Computed values

Q: What does DFT-r2SCAN give for CoAu2AlO4 (space group R-3m)?
A: The net spin moment is 0.0 μB per atom.

Task: estimate the r²SCAN+rVV10 result for Rb6PdGe4Cl24 (space group Cm).
Answer: net spin moment 0.0 μB per atom

Task: estimate the DFT-HSE06 result for MgInAl2As3Se (space group Pmm2).
Answer: net spin moment 0.0 μB per atom

Q: What does r²SCAN+rVV10 give for HfRuIr2Ga2 (space group P-3m1)?
A: The net spin moment is 0.0 μB per atom.

Task: estimate the DFT-r2SCAN result for V2GeSi3 (space group P4mm).
Answer: net spin moment 0.0 μB per atom

Q: What does DFT-r2SCAN give for ZnInF3 (space group P63/mmc)?
A: The net spin moment is 0.0 μB per atom.

Q: What does r²SCAN+rVV10 give for Sn2Sb (space group R-3m)?
A: The net spin moment is 0.0 μB per atom.

Task: estimate the r²SCAN+rVV10 result for YScO2(O2) (space group Cm).
Answer: net spin moment 0.0 μB per atom